Computed values

Y2FeIrGa4 in Amm2 by r2SCAN (remark: not the ground state) -> calculated band gap Eg 0.00 eV
Zr2Mo3Si4 (010) in P21/c, 6.7 Å film by PBEsol -> surface energy σ 2.53 J/m^2